DFT results

Fe-substituted polar orthorhombic Hf₀.₅Zr₀.₅O₂ with Fe on 12.5% of cation sites and 3.12% of the O sites vacant to compensate it, zero pressure, one Hf₁₄Zr₁₄Fe₄O₆₂ SQS by DFT-HSE06 (remark: not checked against measurements) -> computed band gap (counting any defect levels) 3.65 eV
polar o-ZrO₂ with 6.25% of the cations replaced by Ge, (001) film with εxx = εyy = -3% in the film plane, one Zr₃₀Ge₂O₆₄ SQS supercell, all polar units switched together via the tetragonal phase by HSE06 on r2SCAN+rVV10 geometries -> computed band gap (at the transition state) 5.44 eV
perovskite SrTiO3 with 4 Ca for Sr in 8 formula units, one quasi-random cell, (001) film clamped to the lattice of SrRuO3, space group Pm by DFT-PBEsol (remark: not checked against measurements; for one orientation of the dopants) -> computed band gap 2.19 eV
rs-ZnO with 4.17 cation% Li and 4.17 cation% In, zero pressure, one Zn₄₄Li₂In₂O₄₈ SQS by DFT-r2SCAN (remark: the same calculation in HSE06 missed its lab check) -> computed band gap (counting any defect levels) 1.56 eV